Task: estimate the HSEsol result for a (001) slab of RbInPo (Cmcm) (13.8 Å thick film) (remark: doubtful: this k-mesh is coarse for a metal).
Answer: CBM depth below vacuum 2.92 eV

Q: What does r2SCAN give for Cu4Ag3In3Sn2 (Cm)?
A: The average volume per atom is 19.7 A^3/atom.

Q: What does r²SCAN+D3(BJ)-ATM give for a neutral N interstitial in In3Ga5N8 (Pm) (32-atom cell, from the pure elements) (remark: doubtful: it includes the strain energy of another functional's geometry)?
A: The energy of formation is 3.63 eV.

Q: What does r2SCAN give for a (10-10) slab of Mg2Cu3P (P6_3/mmc) (12.9 Å thick film)?
A: The E_surf is 1.15 J/m2.